- amorphous In-Ga-Zn oxide (In:Ga:Zn = 2:2:1), O atom (bonded to 2 Ga and 1 Zn at 1.84 to 2.02 Å), defect-free, quenched sample 5: r2SCAN with semicore states (remark: such values missed their lab check; a learned potential made the glass) ¹⁷O quadrupolar coupling constant C_Q 5.62 MHz
- amorphous phase of In-Ga-Zn-O with 2:1:1 cation stoichiometry, O atom (bonded to 3 In; 3.97 Å from the defect) at an O vacancy holding two H (charge +2; as one H on metal and a hydroxyl; the missing O was bonded to 1 In, 1 Ga and 2 Zn; nearest metals In at 1.8 Å, Zn at 2.0 Å, Zn at 2.2 Å, Ga at 2.4 Å and Zn at 3.6 Å): LAK on r2SCAN geometries (remark: such values missed their lab check; a learned potential made the glass) ¹⁷O quadrupolar coupling constant C_Q 4.84 MHz
- InGaZnO₄ (amorphous), O atom (bonded to 2 In and 2 Ga; 2.87 Å from the defect) at an O vacancy holding one H (charge -1; as H on metal; the missing O was bonded to 2 Ga and 1 Zn; nearest metals Zn at 1.6 Å, Ga at 1.8 Å, Ga at 1.9 Å, Zn at 3.2 Å and In at 3.3 Å): r²SCAN (remark: such values missed their lab check; a learned potential made the glass; it may ionize in a larger cell; metals trap two of the electrons, and in HSE06 such forms are almost never as stable as charge +1) ¹⁷O quadrupolar coupling constant C_Q 3.30 MHz, ηQ 0.50
- amorphous phase of In-Ga-Zn-O with 1:4:1 cation stoichiometry, O atom (bonded to 3 Ga and 1 Zn; 2.79 Å from the defect) at interstitial H (charge +1; as a hydroxyl; nearest metals Ga at 2.3 Å, Zn at 2.5 Å, Ga at 2.5 Å, Ga at 2.5 Å and Zn at 2.8 Å): r²SCAN (remark: such values missed their lab check; a learned potential made the glass) ¹⁷O quadrupolar coupling constant C_Q 2.65 MHz, ηQ 0.54
- amorphous indium gallium oxide with an atomic In:Ga ratio of 1:5, O atom (neighbours Ga at 1.87 Å (which has 4 O), Ga at 1.90 Å (5 O), Ga at 1.93 Å (4 O); 2.35 Å from the defect) at interstitial H (charge -1; as H on metal; nearest metals Ga at 1.7 Å, Ga at 1.8 Å, Ga at 2.3 Å, Ga at 2.8 Å and In at 3.3 Å): LAK on r2SCAN geometries (remark: such values missed their lab check; a learned potential made the glass; usually not the lowest form at this charge) ¹⁷O quadrupolar coupling constant C_Q 5.06 MHz, ηQ 0.51
- amorphous In-Ga oxide (In:Ga = 1:1), O atom (bonded to 2 In and 1 Ga at 1.86 to 2.24 Å), defect-free, quenched sample 3: r2SCAN with semicore states (remark: such values missed their lab check; a learned potential made the glass) ¹⁷O quadrupolar coupling constant C_Q 5.62 MHz
- In₂O₃ (amorphous), O atom (bonded to 4 In at 2.06 to 2.60 Å), defect-free, melt-quenched sample 4: r²SCAN (remark: such values missed their lab check; a learned potential made the glass) ¹⁷O quadrupolar coupling constant C_Q -1.83 MHz, ηQ 0.14
- amorphous phase of In-Ga-Zn-O with 1:3:2 cation stoichiometry, O atom (bonded to 1 In and 2 Ga at 1.86 to 2.13 Å), defect-free, melt-quenched sample 7: LAK on r2SCAN geometries (remark: such values missed their lab check; a learned potential made the glass) ¹⁷O quadrupolar coupling constant C_Q 3.77 MHz